At the r²SCAN on HSE06 geometries level, the Cr–B complex (Cr_i–B_Si) in diamond cubic Si in Fd-3m (charge +1, spin 2, about Cs symmetry, nucleus: Si with 1 B at 2.19 Å, 3 Si at 2.38 to 2.45 Å and 1 Cr at 2.61 Å, 2.61 Å from the atom with the most spin) (remark: the isotropic part lacks core polarization) shows an isotropic part of the ²⁹Si hyperfine tensor of 4.72 MHz and an anisotropic ²⁹Si hyperfine constant b (A∥ = a + 2b) of -1.72 MHz.

At the DFT-HSE06 level, the C–Al complex (C_i–Al_Si) in 4H-SiC (4H polytype, charge 0, spin 1/2, on the quasi-cubic site of Si, about Cs symmetry, nucleus: Si with 4 C at 1.80 to 1.86 Å, 1.8 Å from the atom with the most spin, mean of 2 alike) (remark: the isotropic part lacks core polarization) shows an isotropic part of the ²⁹Si hyperfine tensor of -87.4 MHz and an anisotropic ²⁹Si hyperfine constant b (A∥ = a + 2b) of -11.7 MHz.

At the PBEsol on HSE06 geometries level, Fe at an interstitial site in β-Si3N4 (charge +1, spin 3/2, about S6 symmetry, nucleus: Si with 4 N at 1.72 to 1.75 Å, 2.8 Å from the atom with the most spin, mean of 6 alike) (remark: the isotropic part lacks core polarization) shows an isotropic part of the ²⁹Si hyperfine tensor of 0.11 MHz and an anisotropic ²⁹Si hyperfine constant b (A∥ = a + 2b) of -0.51 MHz.